With r2SCAN+rVV10//PBE0-D3(BJ), we obtain for the gas-phase reaction Mo((CH3)3CN)2Cl2 → Mo((CH3)3CN)(NH)Cl2 + CH3C(CH2)CH3 (remark: the same calculation in ωB97M-V missed its lab check on main-group barriers) a ΔH‡(298 K), single step of 221.4 kJ mol⁻¹.
With ωB97M-V//ωB97X-D3(BJ), we obtain for the gas-phase reaction Si(CH3)3(N(CH3)2) + Si(OH)2(OSiH3)2 → Si(CH3)3(OSi(OH)(OSiH3)2) + HN(CH3)2 (second reactant: a molecular model of a geminal silanol; surface modeled: silica) (remark: not checked against measurements) an enthalpic barrier at 298 K from infinitely separated reactants along the singlet reaction path of 18.5 kJ mol⁻¹.